crystal  system  theory  remark  result
gas-phase ion-pair formation e⁻ + RhCp(CO)(NMe3) → Rh(CO)(NMe3)⁺ + Cp⁻ + e⁻  -  ωB97M-V//ωB97X-D3(BJ)  not checked against measurements; a ground state's spin is unsure  thermodynamic threshold (T = 0 K) 7.68 eV
Al substituting for Ni at the Σ5 (210)[001] symmetric tilt grain boundary in CsCl-type NiAl  1.36 solute atoms per nm²  PBEsol + Landauer transport  the same calculation in r2SCAN missed its lab check on pure metals' clean boundaries; may not be converged  solute contribution to the specific grain boundary resistance 0.066 fΩ m²; resistance-area product 0.849 fΩ m²; electron reflection coefficient R (mean) 46.5 %; Landauer conductance per unit area 0.5473 ×10¹⁵ S/m²
glassy SiO2  one CH4 molecule, bottleneck of one cell, ring = 7 Si + 7 O, d(bottleneck center–nearest atom) = 2.02 Å in the unperturbed host, guest–host d_min = 1.96 Å for H···O  r2SCAN on r2SCAN+rVV10 geometries  not checked against measurements; a learned potential made the glass  energy barrier for permeation from the gas phase to the highest saddle point on the most favourable path through the glass 1.74 eV; percolation barrier for diffusion through the glass, measured from the deepest site 1.77 eV
amorphous InGaZnO4 (cooled at 270 K/ps)  O atom (bonded to 1 In, 2 Ga and 1 Zn at 1.82 to 2.21 Å), defect-free, quenched sample 7  r2SCAN with semicore states  such values missed their lab check; a learned potential made the glass  C_Q (e²qQ/h) of ¹⁷O 3.52 MHz
gaseous RhO(OH)⁺  doublet, cation of: hydroxooxorhodium  ωB97X-D3(BJ)  -  Hirshfeld charge q(Rh) 1.07 e; Hirshfeld charge on the terminal O atom bonded to the central Rh -0.07 e; Hirshfeld charge of the hydroxo ligand 0.00 e; Hirshfeld Nα − Nβ for the Rh atom 0.46; spin population (Hirshfeld) of the terminal oxygen attached to the central rhodium 0.60; Hirshfeld spin density on the hydroxide ligand -0.06
dissociation of adsorbed CH2CHC into adsorbed CHCHC and H on Ir(111)  -  rev-vdW-DF2  not checked against measurements  energy of reaction with all species adsorbed separately 0.11 eV
antimony–gold neutral-atom pair in isolation  lowest state found, E(AB) − E(A) − E(B)  scalar-relativistic CCSD(T)  not checked against measurements  pair potential V(r) at r = 0.9 Å 525.3 eV; pair potential V(r) at r = 1 Å 334.3 eV; pair potential V(r) at r = 1.1 Å 216.2 eV; pair potential V(r) at r = 1.2 Å 140.4 eV; pair potential V(r) at r = 1.3 Å 90.12 eV; pair potential V(r) at r = 1.4 Å 57.13 eV
the gas-phase dissociative ionization e⁻ + IrCp(CO)(py) → Ir(CO)(py) + Cp⁺ + 2 e⁻  py: pyridine  PBE0-D3(BJ)//ωB97X-D3(BJ)  not checked against measurements  thermodynamic threshold (T = 0 K) 11.35 eV